DFT results

Compound; Symmetry; Case; Functional; Remark; Surface energy [J/m²]
Pd5Sc4Y(101); P4/mmm, tetragonal; slab thickness = 9.8 Å; r²SCAN; -; 1.59
Mg4Au3In; R-3m; (10-10) surface, 6.8 Å film; PET-OMat-S (machine-learned potential); doubtful: the cells may differ in a second way, such as a distortion that only some of them made, so their differences needn't come from the stated change; 0.75
MoTi4C4(100); I4/m, tetragonal; slab thickness = 13.5 Å; HSE; doubtful: it includes the strain energy of another functional's geometry; 2.75
La2AsSb; P63/mmc; (11-20) surface, 4.4 Å film; MACE-MPA-0 (machine-learned potential); -; 0.73
Cu2SiS3(010); Fdd2, orthorhombic; slab thickness = 16.5 Å; HSE; -; 0.42
IrRuO4(110); I41md, tetragonal; slab thickness = 6.7 Å; r²SCAN+rVV10; -; 2.45
RuCs4O4(001); I4/m, tetragonal; slab thickness = 8.8 Å; HSE; not the ground state; 0.18
AlCuNi(001); Cmcm, orthorhombic; slab thickness = 3.8 Å; HSE12s; doubtful: it includes the strain energy of another functional's geometry; 1.88